DFT results

| formula | space group | functional | density [g/cm³] | cohesive energy [eV/atom] | states at Fermi level [per eV per atom] |
|---|---|---|---|---|---|
| LaAsO | P2₁/m | r²SCAN+rVV10 | 5.89 | 5.93 | 0.098 |